Computed values

According to ωB97M(2) with measured sublimation enthalpies, the reaction Pt(CH3)2(CO)2(g) → Pt(s) + 1/3 C2H2(g) + 2 CO(g) + 4/3 CH4(g) (remark: the same calculation in ωB97M-V missed its lab check) has a reaction enthalpy at 298 K of 0.04 eV.
At the r²SCAN+rVV10 level, OH/H₂O-terminated AlN(0001) (3:1, one ligand on every top Al) after HF adsorption at 8.0 nm⁻² (lateral cell area of 1.00 nm²) (remark: a rebuilt layer, which a real surface needn't reach; from a provisional projection; the polar slab has an unscreened field; the starting surface has a lower form) shows a mean ICOHP of the intact back bonds to Al before the modification (surface N bonded to 1 H of the added atoms) of -5.74 eV and a mean ICOHP of the intact back bonds to Al after the modification (surface N bonded to 1 H of the added atoms) of -5.57 eV.
At the rev-vdW-DF2 level, an ordered monolayer of the carboxylic acid C13H26O2 (R-COOH → RCOO* + H*, R = dodecyl, H* on a surface anion) on clean rutile SnO₂ (110) surface (4.66 × 10¹⁴ molecules/cm², 2 per cell) (remark: this kind of calculation missed its lab check; sensitive to the slab's thickness; not every molecule is bonded to the surface; protons moved, so the layer isn't quite the equation's product) shows a monolayer thickness (from the uncoated surface's top atom to the molecules', not counting H) of 14.1 Å.
At the r²SCAN on r²SCAN+rVV10 geometries level, a Mo atom (bonded to 8 C, and to 4 W of the surface) of intact adsorbed Mo(C6H6)2 on clean W(110) (adsorption density 0.88 nm⁻²) (remark: partly dissociated, with a bond stretched by over 18%) shows a Bader charge of Mo (ground state) of 0.72 e, a Bader charge of Mo (with the core hole, counting its charge) of 0.30 e and an adsorbate's gain of Bader electrons with the core hole (which overstates the charge transfer) of 1.16.
At the transition-state theory on HSE06-D3(BJ)//r²SCAN+rVV10 with a CCSD(T) cluster correction level, the etch step (*O)SiF(CH3)2 + HF(g) + H2O(g) → *OH + H2O(g) + SiF2(CH3)2(g) (HF breaking the last Si-O back bond, with H2O as the proton's relay) on OH-terminated SiO₂(101) (α-cristobalite, single silanols, 4.9 OH nm⁻²) (periodic slab with a lateral area of 1.63 nm²) (remark: r2SCAN+rVV10 missed its lab check on barriers; the products lie above the transition state) shows a log10 of the rate constant of crossing the barrier in s⁻¹ (from the adsorbed state, 25 °C) of -4.2, a log10 of the rate constant of crossing the barrier in s⁻¹ (from the adsorbed state, 250 °C) of 2.7 and a log10 of the rate constant of crossing the barrier in s⁻¹ (from the adsorbed state, 600 °C) of 6.4.
At the GGA-PBEsol level, TiO₂ (anatase, 16 f.u.) with Bi on 1 of the Ti sites and F on 1 of the O sites (stress-free Pm cell, most stable ordering found, in the frame of the ideal anatase cell with a ≤ b) (remark: the same calculation in PBEsol on the r2SCAN+rVV10 structure missed its lab check; functionals give different space groups) shows an optical permittivity along a of 6.68, an optical permittivity along b of 6.38 and an optical permittivity along c of 6.12.
At the HSE06 on r²SCAN geometries level, an O atom (bonded to 4 Zn; 3.85 Å from the defect) at interstitial H (charge -1; as a hydroxyl; nearest metals Zn at 2.2 Å, Zn at 2.4 Å, Zn at 2.5 Å, Zn at 2.5 Å and Zn at 2.6 Å) in amorphous In-Zn oxide (In:Zn = 1:2) (remark: such values missed their lab check; a learned potential made the glass; it may ionize in a larger cell; metals trap two of the electrons, and in HSE06 such forms are almost never as stable as charge +1; includes a lasting rearrangement of the glass) shows a quadrupole coupling C_Q of ¹⁷O of 1.77 MHz.
According to r²SCAN on r²SCAN+rVV10 geometries, a surface O atom (bonded to H and Zr, and to Si of the adsorbate; 0.9 Å above the adsorbate-free surface's top heavy atom) beside intact adsorbed Si(nPr)Cl3 on hydroxyl-covered monoclinic ZrO₂(1̄11) with a bridging OH density of 4.5 × 10¹⁴ cm⁻² (adsorption density 0.75 nm⁻²) (remark: partly dissociated, with a bond stretched by over 18%; at best metastable, as a reacted form is lower; a bond of the surface opens) has a Bader charge of O (ground state) of -1.42 e and a Bader charge of O (with the core hole, counting its charge) of -0.87 e.
At the GGA-PBEsol level, NiAl in Pm-3m (under a constant hydrostatic tension of 2 GPa, in shear on (110) along [001], other stresses relaxed, stress and strain counted from the hydrostatic state) (remark: not checked against measurements; in r2SCAN an instability sets in before the peak) shows an ideal shear strength (first peak of the true stress) of 16.2 GPa and an engineering shear strain at the peak stress of 24.5 %.
According to HSE06 ΔSCF, a Si atom (bonded to 1 H at 1.56 Å and 3 Si at 2.33 to 2.34 Å; bonded to the added H; 7.7 Å into the Si0.75Ge0.25 from the interface) at interstitial H (charge +1; 6.8 Å into the Si0.75Ge0.25 from the interface) in a stack of Si₀.₇₅Ge₀.₂₅(001)/SiO₂ heterostructure with the Si₀.₇₅Ge₀.₂₅ epitaxially strained to Si (remark: atoms' shifts narrowly missed their lab check; one small model of the interface; the alloy is an ordered stand-in; the frozen core made Si's shifts 12% too large in test molecules) has a core-level Si 2p binding-energy shift (relative to the same atom without the defect) of 0.93 eV.
According to r²SCAN+rVV10, an isolated slab with 8 metal-atom layers built from bulk P42/nmc HfO₂ in the (112) orientation (indices for (a, b, c) = (3.6, 3.6, 5.2) Å, 1 NH₃(ads) per 36 Å² on each side) (remark: not checked against measurements; it may have no barrier to the lower form; sensitive to the arrangement of H; only metastable) has a change from the bulk in the spacing between cation layers 7 and 8 (counted from the face with the higher vacuum level) of -8.5 %.
At the DD-PBE0 on r²SCAN geometries level, interstitially incorporated Pt in amorphous Al₂O₃ (E_F = E_g/2 above the VBM) (remark: not checked against measurements; a learned potential made the glass) shows a most stable charge state of 0.00 e.